Computed values

thermal ALD of Co on Co(0001) from Co(CH2CHCH2)(CO)3, then N2O, doses: 10 Pa for 2 s then 100 Pa for 10 s, with 5 s purges by a mean-field microkinetic model on optB88-vdW//rev-vdW-DF2 (worse than guessing on published processes) (remark: this model missed its lab check; the model has no sink for the precursor's carbon, so any that stays limits growth; no sign that the precursor is stable; saturation is unsure, as dense layers rebuild the surface) → highest temperature of the ALD window (scanned from 50 to 400 °C) 400 °C
[Cu(iPr-amd)]2-then-B₂H₆ thermal ALD process for Cu on Cu(111), doses: 10 Pa for 2 s then 100 Pa for 10 s, with 5 s purges, iPr-amd: N,N'-diisopropylacetamidinate by a mean-field microkinetic model on rev-vdW-DF2 (worse than guessing on published processes) (remark: this model missed its lab check; the precursor already loosens a ligand as it lands; the model has no sink for the precursor's carbon, so any that stays limits growth; no sign that the precursor is stable; the film may be impure; the window has gaps; near this end, growth that counts as self-limited may still rise with the dose) → highest temperature of the ALD window (scanned from 50 to 400 °C) 100 °C
platinum thermal ALD on Pt(111), precursor Pt(CH₂CHCH₂)₂, second reactant O₂, third reactant CH₃OH, doses: 10 Pa for 2 s then 100 Pa for 10 s then 100 Pa for 10 s, with 5 s purges by a mean-field microkinetic model on optB88-vdW//rev-vdW-DF2 (worse than guessing on published processes) (remark: this model missed its lab check; depends on steps whose barriers are unknown; the precursor already loosens a ligand as it lands; the model has no sink for the precursor's carbon, so any that stays limits growth; no sign that the precursor is stable; near this end, growth that counts as self-limited may still rise with the dose) → highest temperature of the ALD window (scanned from 50 to 400 °C) 275 °C
thermal ALD of Ni2Al3 on Al-terminated Ni2Al3(10-11) from Ni(tmeda)Cl2, then Al(C2H5)3, doses: 10 Pa for 2 s then 100 Pa for 10 s, with 5 s purges, tmeda: tetramethylethylenediamine by a mean-field microkinetic model on RPBE//rev-vdW-DF2 (worse than guessing on published processes) (remark: this model missed its lab check; the window may not be saturated; the precursor already loosens a ligand as it lands; the model has no sink for the precursor's carbon, so any that stays limits growth; no sign that the precursor is stable; the precursor may be bound too weakly, as this method favours another spin; saturation is unsure, as dense layers rebuild the surface; a dose's limit may be the assumed depth at some temperatures) → highest temperature of the ALD window (scanned from 50 to 400 °C) 200 °C
thermal ABC-type ALD process CpIr(C4H6)/O₂/H₂ for Ir on the Ir(100) surface, doses: 10 Pa for 2 s then 100 Pa for 10 s then 100 Pa for 10 s, with 5 s purges by a mean-field microkinetic model on optB88-vdW//rev-vdW-DF2 (worse than guessing on published processes) (remark: this model missed its lab check; the model has no sink for the precursor's carbon, so any that stays limits growth; no sign that the precursor is stable; near this end, the outcome rests on a by-product's vapour pressure, which is very unsure; near this end, etching may be this functional's error) → highest temperature of the ALD window (scanned from 50 to 400 °C) 375 °C